Computed values

Calculations on the reaction Al(N(CH3)2)(dmap)* → Al(dmap)* + N(CH3)2* on Al/Cu-terminated θ-CuAl2(101) (dmap: 1-dimethylamino-2-propoxide) with r²SCAN+rVV10//rev-vdW-DF2 (remark: the same calculation in rev-vdW-DF2 missed its lab check) yield an activation barrier from the adsorbed reactant of 0.88 eV.

Calculations on a nearest-neighbor Ba<sub>Hf</sub>–Ta<sub>Hf</sub> pair in monoclinic HfO<sub>2</sub> (P2<sub>1</sub>/c) (total magnetic moment 1 μB for q = +2 and 0 μB for q = +1) with r²SCAN (remark: one charge would lose its carrier to a band; such values missed their lab check) yield an effective phonon energy (charge +2, along the +2/+1 configuration coordinate) of 20 meV, a relaxation energy (charge +1, from the geometry of charge +2) of 1.17 eV, a Huang Rhys factor (charge +1, from the geometry of charge +2) of 35, an effective phonon energy (charge +1, along the +2/+1 configuration coordinate) of 28 meV and an emission width at 0 K (electron capture at charge +2) of 0.56 eV.

Calculations on an In atom (neighbours O at 2.05, 2.07, 2.09 and 2.11 Å; nearest metal Zn at 2.83 Å; 2.69 Å from the defect) at interstitial H (charge +1; as a hydroxyl; nearest metals Ga at 2.3 Å, In at 2.6 Å, In at 2.7 Å, In at 2.9 Å and In at 2.9 Å) in amorphous 2:3:1 indium-gallium-zinc oxide with r²SCAN (remark: such values missed their lab check, which had only other elements; a learned potential made the glass) yield a quadrupole coupling C_Q of ¹¹⁵In of -221 MHz and a field-gradient asymmetry η of 0.55.

Calculations on the gas-phase ligand exchange TiHCl3 + BH3 → TiH2Cl2 + BH2Cl with ωB97X-D3(BJ) yield a reaction entropy at 298 K and 1 bar of 19.4 J/(mol K) and a zero-point contribution to the reaction enthalpy of -2.3 kJ/mol.

Calculations on Re on Ti's site in Ti2AlC (P63/mmc) with r²SCAN (remark: not checked against measurements) yield a solution energy (against bulk Re and bulk Ti) of 0.89 eV.

Calculations on Mg hopping between interstitial positions in tetragonal Ti<sub>2</sub>CN (I4<sub>1</sub>/amd) (ordered phase of the alloy) with r²SCAN (remark: not checked against measurements) yield a migration barrier (along [100]) of 1.14 eV, a migration barrier (in all three dimensions) of 1.46 eV and a solution energy at the highest saddle (against bulk Mg) of 9.96 eV.

With rev-vdW-DF2, we obtain for NHN* → NH* + N* on Pt(111) (remark: not checked against measurements) a reaction energy (each species adsorbed separately) of -0.68 eV.

With transition-state theory with Eckart tunneling on r²SCAN-D4//ωB97X-D3(BJ), we obtain for the gas-phase proton-transfer reaction Mo(OH)<sub>2</sub>Cl<sub>3</sub> + H<sub>2</sub>O → Mo(OH)<sub>3</sub>Cl<sub>2</sub> + HCl (remark: the same calculation in ωB97M-V missed its lab check on rates) a log10 of the rate constant in cm³ molecule⁻¹ s⁻¹ (100 °C, high-pressure limit) of -14.2, a log10 of the rate constant in cm³ molecule⁻¹ s⁻¹ (200 °C, high-pressure limit) of -14.2, a log10 of the rate constant in cm³ molecule⁻¹ s⁻¹ (300 °C, high-pressure limit) of -14.1 and a log10 of the rate constant in cm³ molecule⁻¹ s⁻¹ (400 °C, high-pressure limit) of -14.0.

Calculations on H diffusion along the Σ3 (111)[1-10] symmetric tilt grain boundary in fcc Ir with RPBE (remark: the same calculation in r2SCAN missed its lab check) yield a migration barrier of the interstitial H (along [1-10]) of 0.29 eV and a migration barrier of the interstitial H (along [11-2]) of 0.29 eV.

Calculations on the third intermediate in the aqueous cleavage of the Si-Si bond of SiH(NH2)2-SiH3 (a cluster model of silicon-rich nitride) by HF (3 further explicit waters, etchant at 1 mol/L, associative path; at this point: adduct) with ωB97M-V/SMD//B3LYP-D4 yield a Si-Si Wiberg bond order (bond to the leaving group) of 0.83, an intrinsic atomic orbital charge on the central Si of 1.24 e and an intrinsic atomic orbital charge on the leaving Si of 0.20 e.

Calculations on wurtzite-type Zn<sub>0.67</sub>Mg<sub>0.33</sub>O containing In at 4.17% of cation sites and charge-balancing cation vacancies at 2.08% of cation sites (single-domain, fully relaxed Zn<sub>29</sub>Mg<sub>16</sub>In<sub>2</sub>O<sub>48</sub> supercell, one special quasi-random structure) with LDA (remark: not checked against measurements) yield a piezoelectric constant e31 of -0.59 C/m², a piezoelectric constant e15 of -0.46 C/m² and a piezoelectric constant e31,f of a clamped film of -1.73 C/m².

Calculations on a surface Si atom (bonded to 3 Co and Si, and to Hf of the adsorbate; level with the adsorbate-free surface's top heavy atom) beside intact adsorbed HfI4 on clean Si-Co-Si trilayer-terminated CoSi<sub>2</sub>(111) (surface coverage 0.91 nm⁻²) with r²SCAN ΔSCF on r²SCAN+rVV10 geometries (remark: its lab check passed, but had no case like this; at best metastable, as a reacted form is lower) yield a core-level Si 2p3/2 binding energy (from the Fermi level, calibrated to one measured line) of 98.73 eV, a core-level Si 2p3/2 binding-energy shift (relative to the substrate's own line) of -0.65 eV, an initial-state part of the Si 2p3/2 shift (relative to the substrate's own line) of -0.37 eV and a final-state (screening) part of the Si 2p3/2 shift (relative to the substrate's own line) of -0.28 eV.